First-principles data

MgCd4ZnTe6 [P3m1, No. 156] was studied in DFT (r2SCAN), where its formation energy per atom equals -0.63 eV atom⁻¹.
MnCoGa [I4mm] was studied in PET-OMat-S (machine-learned potential), where its formation energy per atom equals -0.17 eV atom⁻¹.
Within PET-OMAD-S (machine-learned potential), Nb4W3Mo4 [C2/m, No. 12] is found to have a formation energy per atom of -0.05 eV atom⁻¹.
Within hybrid DFT (HSE06), Cd3HgSSe3 [Amm2, No. 38] is found to have a formation energy per atom of -0.62 eV atom⁻¹.
RhNi4 [I4/m] was studied in DFT (LDA) (remark: doubtful: it includes the strain energy of another functional's geometry), where its formation energy per atom equals 0.03 eV atom⁻¹.
CuCoTiSe4 [Imma, No. 74] was studied in PET-OMat-S (machine-learned potential), where its formation energy per atom equals -0.58 eV atom⁻¹.
Ba3SrNi2H8 [Amm2] was studied in DFT (LDA) (remark: doubtful: it includes the strain energy of another functional's geometry), where its formation energy per atom equals -0.46 eV atom⁻¹.
Within optPBE-vdW, CaIrO4 [C2/c] is found to have a formation energy per atom of -1.63 eV atom⁻¹.
Al5GaN5P [R3, No. 146] was studied in PBEsol+D3 (remark: doubtful: it includes the strain energy of another functional's geometry), where its formation energy per atom equals -1.23 eV atom⁻¹.
Within BEEF-vdW, HfZrTiNi4P4 [Pm] (remark: doubtful: it includes the strain energy of another functional's geometry) is found to have a formation energy per atom of -0.94 eV atom⁻¹.
Within vdW-DF-C09, a two-dimensional (2D) nanosheet of Hf4PtS10 [C2/m, No. 12] (layer count 1) (remark: doubtful: it includes the strain energy of another functional's geometry) is found to have a formation energy per atom of -1.44 eV atom⁻¹.
Within SevenNet-0 (machine-learned potential), karrooite (magnesium dititanate) [Cmcm, No. 63] is found to have a formation energy per atom of -3.04 eV atom⁻¹. When it is measured, the formation enthalpy is -2509.3 kJ/mol, or -3.251 eV/atom (298 K, solution calorimetry).
Within hybrid DFT (HSE06), NiPtSe4 [P1] (remark: doubtful: it includes the strain energy of another functional's geometry) is found to have a formation energy per atom of -0.37 eV atom⁻¹.
Within DFT (LDA), TaCu2Al [P4mm, No. 99] (remark: doubtful: it includes the strain energy of another functional's geometry) is found to have a formation energy per atom of -0.12 eV atom⁻¹.
Within DFT (LDA), Rb4NaAgLi2Te4 [I-42m, No. 121] is found to have a formation energy per atom of -0.95 eV atom⁻¹.
Cs4BiSbO5 [Cm, No. 8] was studied in hybrid DFT (HSE06), where its formation energy per atom equals -1.41 eV atom⁻¹.